orthorhombic ordered Ge0.5Si0.5O2 [C2221] was studied in DFT-r2SCAN, where its mean atomic volume equals 14.3 A^3/atom.

Within r2SCAN with the gap of HSE06, with independent particles, Li4Sr3Si2N6 [C2/m] is found to have a maximum principal index of refraction at λ = 532 nm of 2.27.

monoclinic Pr2W3O12 [C2/c] was studied in DFT-HSE06, where its formation enthalpy equals -2.65 eV per atom.

K2PdC2 [P-3m1] was studied in Boltzmann equation in r2SCAN, where its Wigner coherence term as a fraction of the total lattice thermal conductivity at 300 K (r2SCAN, Boltzmann transport) equals 3.54 %, its max-to-min anisotropy ratio of the phonon thermal conductivity at 300 K from r²SCAN BTE calculations equals 7.34, its lowest directional κL at 300 K (r2SCAN, phonon BTE) equals 2.09 W m-1 K-1, its r2SCAN Boltzmann-equation mean phonon linewidth relative to frequency at 300 K equals 3.31 %, its direction-averaged lattice contribution to the thermal conductivity at 300 K from Boltzmann transport theory at the r2SCAN level equals 6.49 W m-1 K-1 and its average lattice thermal conductivity at 300 K for a grain size of 20 nm (r2SCAN) equals 3.41 W m-1 K-1.

Within r2SCAN's bands fitted to HSE06's (with spin-orbit coupling), rhombohedral ordered Hg0.2Cd0.8Te [R3m] is found to have an energy gap Eg of the band structure used, at the HSE06+SOC level of 0.85 eV.

Within an index that was given by hand, orthorhombic Sc4Bi3Se [Cmmm] (gap: HSE06, wavelength: 248, period: 100, width: 30, height: 150) (remark: with an index that was given by hand) is found to have a 248 nm extinction ratio as a wire-grid polarizer of 25.3 dB, a transmission of the wire grid at 248 nm of 48 %, a film n at 248 nm of 1.63 and an imaginary part of the film's refractive index at 248 nm of 2.48.

The (100) surface plane of tetragonal RbAuTe2 [P4/mbm] was studied in r2SCAN+rVV10, where its γ_surf equals 0.26 J/m2.

stannite Cu2CdSnSe4 [I-42m] was studied in DFT-r2SCAN, where its formation enthalpy equals -0.45 eV per atom.